Simulation summary

AM05 run on LiSb3O4Cl2 [Amm2] finished: theoretical minimum direct band gap = 2.465 eV
DSH run on tetragonal PoAlGaS4 [I-4] finished: theoretical band gap = 2.89 eV
PBEsol run on orthorhombic InAl2PAs2 [Imm2], external pressure of 1 GPa finished: frequency of the lowest Γ-point optical mode (negative values denote imaginary frequencies) = 73.31 cm-1, κ_l,avg (300 K) = 22.58 W/mK, κ_l,avg (300 K, no isotope scattering) = 22.62 W/mK
PET-OMat-S (machine-learned potential) run on trigonal YZr2N3 [P-3m1] finished: polycrystalline shear modulus in the Voigt-Reuss-Hill approximation = 139.4 GPa, Young's modulus (Voigt–Reuss–Hill average) = 340.6 GPa, second-order elastic constant C11 = 377.4 GPa, second-order elastic constant C12 = 107.5 GPa, second-order elastic constant C13 = 122.1 GPa, second-order elastic constant C33 = 378.4 GPa